Computed values

Compound; Space group; Case; Theory; Average electron effective mass me* from G0W0 [mₑ]
AgMg2AlTe4; I-42m; -; G0W0 from r²SCAN, with spin-orbit coupling where it matters, averaged at 300 K, over all directions; 0.168
orthorhombic InSbSe3; Pnma, no. 62; -; G0W0 from r²SCAN, with spin-orbit coupling where it matters, averaged at 300 K, over all directions; 0.384
orthorhombic Bi2TiO5; Cmc21, no. 36; start: r²SCAN, carriers: electrons; G0W0 from r²SCAN, with spin-orbit coupling where it matters, averaged at 300 K, over all directions; 0.55
orthorhombic ScInTe3; Cmc21, no. 36; start: r²SCAN, carriers: electrons; G0W0 from r²SCAN, with spin-orbit coupling where it matters, averaged at 300 K, over all directions; 0.47
Li2ZnSiTe4; I-42m; -; G0W0 from r²SCAN, with spin-orbit coupling where it matters, averaged at 300 K, over all directions; 0.298
trigonal Cd5Te4Se; P3m1, no. 156; -; G0W0 from r²SCAN, with spin-orbit coupling where it matters, averaged at 300 K, over all directions; 0.163
Zn2SnSiP4; I-4; -; G0W0 from r²SCAN, with spin-orbit coupling where it matters, averaged at 300 K, over all directions; 0.56